Calculated properties

According to ωB97X-D3(BJ), gaseous WSCl3 (name: trichlorosulfidotungsten) has a W-S internuclear distance of 2.085 Å, a shortest W–Cl bond length (central atom to ligand) of 2.238 Å, a maximum W–Cl distance (central atom to ligand) of 2.250 Å, a θ_min(Cl–W–Cl) of 100 degrees, a maximum Cl-W-Cl angle of 112 degrees and a smallest angle subtended at tungsten by its chlorine and sulfur neighbours of 108 degrees.